Computed values

| crystal | space group | case | method | remark | result | experiment |
|---|---|---|---|---|---|---|
| Ge2 Ni2 Zr1 | P4/nmm | - | GGA-PBEsol | - | lowest optical phonon frequency at Γ (imaginary shown as negative) 79.70 cm^-1 | - |
| Zr4Nb2C3N3 | C2/m | neutral C vacancy (site 2 of 2), 36-atom cell, from the pure elements | r2SCAN+rVV10 | doubtful: it includes the strain energy of another functional's geometry | defect formation energy 1.96 eV | - |
| Cu1 Pt2(001) | I4/mmm | 16.7 Å film | GGA-PBEsol | - | density of states within about 0.2 eV of the Fermi energy 1.356 states/eV per atom | - |
| AgBGeO4 | I-4 | Zn substituting for B, 1 in 4 | GGA-PBEsol | doubtful: the moment doesn't fit the electron count, so bands are partly filled on this k-mesh | calculated largest eigenvalue gap in the neighborhood of the Fermi level 1.348 eV; calculated E_gap (HOMO-LUMO) 0.000 eV | - |
| C5 Hf1 Zr4 | C2/m | tungsten dopant on a zirconium site (site 1 of 2), 1 in 12 | GGA-PBEsol | doubtful | energy of substitution 1.58 eV | - |
| Cs2 Pd1 Se2 | Immm | - | SevenNet-l3i5+D3(BJ) (machine-learned potential) | - | G_H 10.38 GPa; VRH Young's modulus 27.65 GPa; isotropic Poisson ratio (VRH) 0.331; longitudinal sound velocity v_l (polycrystalline) 2.742 km/s; transverse sound velocity v_t of the polycrystalline aggregate 1.377 km/s; Debye temperature derived from elastic moduli 144.6 K | - |
| Ru4GeSi3 | P4/mmm | (110) surface, 8.3 Å film | r²SCAN | - | work function 4.87 eV | - |
| C1 Hf2 N3 Ti2 | P4/mmm | oxygen dopant on a carbon site, 1 in 4 | DFT-LDA | doubtful: it includes the strain energy of another functional's geometry | energy of substitution -4.26 eV | - |
| HfTiMoCo | F-43m | (110) surface, 4.4 Å film | r²SCAN | - | average nearest-neighbour interatomic distance 2.472 Å; z_max − z_min of the slab's atomic positions 2.411 Å; shortest interatomic distance 2.378 Å | - |
| Ga1 In5 Se2 Te4 | P3m1 | lead dopant on an indium site (site 4 of 5), 1 in 15 | r²SCAN | - | energy of substitution 0.07 eV | - |
| O7 Sc2 Zr2(110) | C2/m | 15.8 Å film | r2SCAN+rVV10 | doubtful: it includes the strain energy of another functional's geometry | surface energy per unit area 0.95 J m⁻² | - |
| SbAt3 | R-3 | - | optB88-vdW | - | average volume per atom 46.5 Å³ per atom | - |
| Ga2 Se1 Te1 | C2/m | - | r2SCAN+D3(BJ) | - | formation enthalpy -0.53 eV/atom | - |
| Pd9 Ta1 Y2 | P4/mmm | neutral tantalum on the palladium site (site 4 of 4), 24-atom cell | r²SCAN | - | average displacement of first-nearest-neighbor atoms away from the defect site 0.023 Å; maximum displacement of a host atom from its unrelaxed position 0.100 Å | - |
| GdTlSe2 | R-3m | - | OFR2 | - | largest on-site spin moment 6.644 μ_B | - |
| PtAu3In2 | C2/m | (100) surface, 19.0 Å film | GGA-PBEsol | - | calculated band gap 0.00 eV | - |
| Ba3 Ni1 O9 Ru2 | P-3m1 | rhenium dopant on a ruthenium site, 1 in 4 | r2SCAN+rVV10 | not the ground state | net spin magnetic moment per cell 11 μ_B; largest on-site spin moment 1.708 μ_B | - |
| Cr1 W2(001) | Cmcm | 10.9 Å film | r²SCAN | - | surface energy per unit area 3.42 J m⁻² | - |
| Ge1 Hf1 Ta1 | P4/nmm | - | rev-vdW-DF2 | doubtful: it includes the strain energy of another functional's geometry | formation enthalpy -0.54 eV/atom | - |
| N16 Re1 Si11 | P1 | - | r²SCAN | - | largest on-site spin moment 0.481 μ_B | - |
| Au4 Ba3 Mg4 | Immm | - | SevenNet-0 (machine-learned potential) | - | incompressibility 37 GPa | - |
| Sb2 Se3 | C2/m | - | HSE06+D3 | - | calculated band gap 0.43 eV | Sb2 Se3 (phase not stated): band gap 1.2 eV (direct, approximate) |
| Cd3 Mg1 Se3 Te1 | P3m1 | - | HISS | - | calculated smallest valence-to-conduction band gap at the same k-point 1.481 eV | - |
| B1 Ir1 N1 Sr1(100) | P4/nmm | 9.4 Å film | GGA-PBEsol | - | work function 3.90 eV | - |
| In4 Ir1 Rh2(10-11) | R-3m | 3.8 Å film | SCAN+rVV10 | - | density of states within about 0.2 eV of the Fermi energy 0.614 states/eV per atom | - |
| Ba2 Cl1 In1 O3(100) | P4/nmm | 6.3 Å film | HSE | - | surface energy per unit area 0.74 J m⁻² | - |
| As2 Hf1 Mg1(10-10) | R-3m | 4.4 Å film | HSE | - | calculated band gap 0.00 eV | - |
| As1 Pt5 Zr1 | P4/mmm | neutral platinum self-interstitial, 28-atom cell | r²SCAN | - | maximum displacement of a host atom from its unrelaxed position 0.174 Å | - |
| Pd4 Te1(110) | P-421c | 3.8 Å film | HSE | - | calculated band gap 0.00 eV | - |
| HfZrS2Se2 | C2/m | sheet, 1 layer | r2SCAN+D3(BJ) | - | effective mass of electrons 0.51 mₑ | - |
| Ca1 O8 Sr1 U2 | P2/m | - | MACE-MPA-0 (machine-learned potential) | - | transverse sound velocity v_t of the polycrystalline aggregate 2.688 km/s; Debye temperature derived from elastic moduli 375.7 K | - |
| Mo1 Se2 Ta1 Te2 | P3m1 | neutral molybdenum monovacancy (next to 6 Te), 36-atom cell | rVV10 | - | average displacement of first-nearest-neighbor atoms away from the defect site -0.066 Å; maximum displacement of a host atom from its unrelaxed position 0.080 Å | - |